1. (111)-oriented Au surface [Fm-3m, cubic], 21.6 Å film: DFT (LDA) E_vac − E_F 5.61 eV [measured: work function = 5.31 eV (fcc, (111) face)]
2. (100)-oriented TiPtSi2 surface [Pmn2_1, orthorhombic], 6.0 Å film: DFT-PBEsol E_vac − E_F 4.62 eV
3. ordered Ga0.5Al0.5N, slab model of the (110) surface, about 10 Å thick ({100} on the underlying cubic axes), with B for the outermost Al: DFT-PBEsol E_vac − E_F 5.12 eV
4. AuIn2, (111) film, about 11 Å thick, with Sn for the outermost In: DFT-PBE E_vac − E_F 4.11 eV
5. (11-20)-oriented SrAl2Si2 surface [P-3m1, trigonal], 6.3 Å film: DFT-PBEsol E_vac − E_F 3.85 eV
6. SrAg2Sn2 [I4/mmm], (100) surface, 4.6 Å film: DFT-PBE E_vac − E_F 3.79 eV
7. (100)-oriented Ti5MoN6 surface [C2/m, monoclinic], 4.5 Å film: DFT-PBEsol E_vac − E_F 3.38 eV
8. (001)-oriented Pd surface [Fm-3m, cubic], 7.7 Å film: DFT-PBEsol E_vac − E_F 5.22 eV [measured: Pd (Fm-3m): work function = 4.98 eV (average value)]
9. (100)-oriented GaAl2 surface [C2/m, monoclinic], 14.0 Å film: r2SCAN+D3(BJ) E_vac − E_F 4.16 eV
10. VReSi4, slab model of the (100) surface, about 8 Å thick ({001} on the underlying tetragonal axes), with Sn for the outermost Si: vdW-DF-cx E_vac − E_F 4.62 eV
11. ordered VCl1.5Br1.5, ultrathin sheet: DFT-PBE (remark: doubtful) E_vac − E_F 5.79 eV
12. Nb4FeSe8 [C2/m, monoclinic], ultrathin sheet, 2 layers: DFT-PBE (remark: doubtful) E_vac − E_F 5.50 eV